First-principles data

When Cd substituting for Ag (next to 8 Ag and 4 Cu) in Ag5Cu4 (space group P31m) (20% Cd) is calculated with r2SCAN, the a-axis lattice constant is 4.841 angstrom, the length of lattice vector c is 6.718 angstrom, the mean distance between the dopant and its 12 nearest neighbours is 2.814 angstrom and the relative change in volume per atom is 1.846 %.

When V2Fe3Si (space group P63/mmc) is calculated with PBEsol, the frequency of the lowest Γ-point optical mode (negative values denote imaginary frequencies) is 103.5 cm⁻¹.

We ran r2SCAN on a sheet of Mg2MnCl6 and found that its largest atomic spin magnetic moment is 4.571 μB.

We ran AM05 on Sr3MnN3 (space group #63) and found that its largest atomic spin magnetic moment is 1.532 μB.

We ran r2SCAN on CaIrFeGe2 (space group #119) and found that its a-axis lattice constant is 4.054 angstrom and its length of lattice vector c is 10.70 angstrom.

When Li9Sb2As (space group #71) is calculated with PBEsol, the formation energy per atom is -0.67 eV per atom.

We ran PBEsol on a (100)-oriented film of ScGeO (thickness t ≈ 7 Å (ordered-cell indices), Lu substitution at the outermost Sc sites) and found that its avg. NN distance rNN is 2.226 angstrom, its z_max − z_min of the atomic positions is 5.785 angstrom and its separation between a replacement atom and the closest atom in the rest of the thin film is 2.097 angstrom.

We ran HSE06 on Zn2In2GaGe (space group #1) and found that its average DOS within approximately ±0.4 eV of the Fermi level is 0.318 states/eV per atom.

We ran SOGGA on a S substitutional on P (S_P) in Nb4InC2P (space group #187) (on 1 of 4 sublattice sites) and found that its energy of substitution is -0.22 eV.

We ran r2SCAN on Mg2GeSiAs4 (space group I-4) and found that its incompressibility is 63 GPa.

When the (100) surface of MgInAl (space group P4/nmm) (7.7 Å film) is calculated with r2SCAN, the vacuum work function is 3.84 eV.

We ran MS-B86bl on Sb4O2S2TeSe (space group #8) (remark: doubtful) and found that its reciprocal of the direction-averaged inverse hole effective mass is 0.356 m0.